Computed values

| Crystal | Case | Functional | Remark | Energy of the transition state relative to the neutral passivated site alone and H2 in the gas [eV] |
|---|---|---|---|---|
| O dangling bond (backed by one Al and one H) near the interface of amorphous Al2O3 on monolayer WSe2 | 0.9 Å into the amorphous Al2O3 from interface 2, total charge 0, reaction: O-H + H′2 → O-H′ + HH′ | HSE06+D3(BJ) | one path at one site in one model; an end point may not be fully relaxed; more than one step, with one saddle converged; not checked against measurements | 1.97 |